formula; symmetry; system; method; remark; result
CoSn8 (10-10) surface; P-62m; 6.9 Å slab; HSE06 hybrid DFT; doubtful; N(E) within ~0.2 eV of EF 0.394 states/eV per atom
CaIrP; I41md; -; DFT (PBEsol); -; average volume per atom 18.8 Å³ per atom
In7P2Sb5; P1; substitutional Ge on the Sb site (site 5 of 5), substituted fraction x = 1/10; PET-MAD-S 1.6 (machine-learned potential); -; substitution energy 0.72 eV
In3Te4; R-3m; -; OFR2; -; N(E) within ~0.4 eV of EF 0.243 states/eV per atom
Ga2BAs2Sb; Imm2; -; PET-MAD-S 1.6 (machine-learned potential); -; "VRH shear modulus G 55.76 GPa; VRH Young's modulus 134.2 GPa; Poisson's ratio (Voigt–Reuss–Hill average) 0.204; estimated Vickers hardness (empirical correlation) 8.419 GPa; longitudinal sound speed in the polycrystalline material 5.194 km s⁻¹; shear sound speed (polycrystalline) 3.168 km s⁻¹"
Ta5Mo3 (110) surface; P4/mmm; 9.1 Å slab; HSE06 hybrid DFT; -; WF 4.76 eV
A15 V3Au; Pm-3n; Bi substituting for V, 1 in 24; MS-B86bl; -; N(E) within ~0.4 eV of EF 1.240 states/eV per atom
CoAg2Ni6Cu6; Fmm2; -; MACE-MPA-0 (machine-learned potential); -; formation energy per atom 0.12 eV atom⁻¹
Ca2RuGa3 (10-10) surface; P63/mmc; 9.5 Å slab; MS-B86bl; -; N(E) within ~0.2 eV of EF 0.587 states/eV per atom
Zr3N2; Immm; (010) surface, 9.0 Å film; DFT (PBEsol); -; surface energy per unit area 1.75 J/m2
Y2Zn5Si; P21/m; substitutional Cu on the Zn site (3-fold site), substituted fraction x = 1/20; HSE06 hybrid DFT; -; N(E) within ~0.4 eV of EF 0.311 states/eV per atom
Ti2WNi; P4/mmm; -; DFT (PBEsol); -; bulk modulus 185 GPa